Relaxed structures from a DFT study of the reaction Ta(CH3)3Cl2* → Ta(CH3)3Cl* + Cl* on Si-terminated TaSi2(10-12) precovered with 7.9 Cl per nm²

They can include metastable forms and reference structures, such as a clean host or a free molecule. Learned potentials proposed many of the starting structures, and made any amorphous part.

A slab (Cl12Si60Ta27), relaxed in rev-vdW-DF2 with the first 45 atoms held:
99
Lattice="14.3049 0 0 -4.6427 10.6756 0 0 0 27.5" pbc="T T F"
Si 10.787 1.638 6
Si 6.519 2.264 6.038
Si -0.298 5.197 6
Si 9.74 5.822 6.038
Si 2.923 8.755 6
Si -1.344 9.381 6.038
Si 13.721 0.529 6.488
Si 2.636 4.087 6.488
Si 5.857 7.646 6.488
Ta 8.317 0.564 6.88
Si 4.068 1.101 6.86
Ta 11.538 4.123 6.88
Si 7.289 4.66 6.86
Ta 0.454 7.681 6.88
Si 10.509 8.218 6.86
Ta 0.257 3.004 7.31
Ta 3.478 6.563 7.31
Ta 6.698 10.121 7.31
Ta 1.67 0.107 7.74
Ta 4.891 3.665 7.74
Ta 8.112 7.224 7.74
Si 9.069 3.049 7.759
Si -2.015 6.607 7.759
Si 1.205 10.166 7.759
Si 12.182 1.921 8.132
Si 1.098 5.48 8.132
Si 4.319 9.038 8.132
Si 6.761 2.045 8.581
Si 2.493 2.671 8.62
Si 9.981 5.604 8.581
Si 5.714 6.229 8.62
Si -1.103 9.162 8.581
Si 8.935 9.788 8.62
Si 9.695 0.936 9.069
Si -1.389 4.494 9.069
Si 1.831 8.053 9.069
Si 0.042 1.508 9.442
Si 3.263 5.067 9.442
Si 6.483 8.625 9.442
Ta 4.291 0.971 9.461
Ta 7.512 4.53 9.461
Ta 10.733 8.088 9.461
Ta 10.536 3.411 9.891
Ta -0.548 6.97 9.891
Ta 2.672 10.528 9.891
Ta 11.963 0.505 10.312
Si 5.057 3.474 10.335
Ta 0.866 4.065 10.282
Ta 4.09 7.631 10.32
Si -2.807 10.569 10.312
Si 8.279 7.007 10.354
Si 8.179 2.318 10.692
Si 11.39 5.857 10.678
Si 0.284 9.442 10.661
Si 4.925 10.233 11.138
Si 2.711 2.446 11.196
Si 1.698 6.641 11.194
Si 9.166 9.544 11.232
Si 12.751 3.068 11.293
Si 5.873 6.009 11.317
Si 8.875 4.893 11.691
Si -2.216 8.504 11.708
Si 5.648 1.377 11.763
Ta 0.285 1.423 11.968
Ta 3.441 4.927 11.988
Ta 6.752 8.577 11.955
Si 2.408 8.987 12.042
Si 10.36 1.953 12.146
Si -0.695 5.395 12.081
Ta 3.314 0.239 12.41
Ta 6.584 3.748 12.439
Ta 9.725 7.312 12.559
Ta 7.937 0.792 12.767
Ta 11.103 4.492 12.835
Ta 0.046 7.988 12.792
Si 1.144 3.728 12.933
Si 4.447 8.119 12.934
Si 12.022 0.396 12.952
Si -3.658 9.979 13.142
Si 4.168 2.825 13.231
Si 7.325 6.369 13.309
Si -2.183 6.762 13.377
Si 0.973 10.246 13.493
Si 1.313 5.916 13.599
Si 8.855 3.056 13.692
Si 5.329 10.174 13.897
Si -0.777 1.79 14.215
Cl 3.914 6.301 14.178
Cl 3.199 1.474 14.739
Cl 9.864 5.739 14.708
Cl 9.672 8.884 14.726
Cl 5.709 3.529 14.845
Cl 12.345 3.51 14.889
Cl 6.79 0.367 15.112
Cl -1.271 7.662 15.111
Cl 6.881 6.582 15.367
Cl 9.046 2.864 15.785
Cl 5.675 9.879 15.941
Cl -0.207 1.215 16.124
